When CoPd2 (Pnma) is calculated with EAM (force field) (remark: without LO-TO splitting), the highest-frequency Γ mode without LO–TO splitting is 238 cm⁻¹.
We ran DFT-PBEsol on Ag3CoSc4 (P4/mmm) (uniaxially strained by +3.6% along [001], zero transverse strain) and found that its mean nearest-neighbour distance is 2.876 Å, its d_min(Co–first shell) is 2.734 Å and its largest Co–ligand distance in the first coordination shell is 2.734 Å.